Computed values

cubic Ba₂TiSnO₆ [No. 225], +1.6% biaxial strain in the (001) plane by DFT (PBE) → ΔE vs. the undeformed cell 6.135 meV/atom, mean biaxial stress (tension positive) 4.240 GPa
hexagonal ScGaO₃ [No. 194], +2.4% biaxial strain in the (11-20) plane, other dimensions held by r2SCAN meta-GGA → average distance from each atom to its closest neighbor 1.997 Å, smallest first-neighbour distance of gallium 1.917 Å, longest Ga–neighbour distance in the first coordination sphere 1.995 Å
HfTiV2O8 [Cmm2], +2% biaxial strain in the (010) plane by DFT (PBEsol) → computed band-gap energy 0.0 eV
cubic LiNiGa₂ [No. 225] by SevenNet-0 (machine-learned potential) → V/N 13 Å^3/atom